First-principles data

1. ferroelectric lithium tantalate (R3c), Mn_Li, sublattice concentration 1/8: optB88-vdW (remark: doubtful: it includes the strain energy of another functional's geometry) substitution energy 3.29 eV